Computed values

Task: estimate the r²SCAN result for Sc2GaF9 in P-3m1, trigonal.
Answer: enthalpy of formation -3.80 eV/atom